Computed values

With r²SCAN linear response, Monte Carlo, we obtain for YMn₂B₆ [Immm] (transition: Néel) a linear-response Néel temperature T_N of 883 K.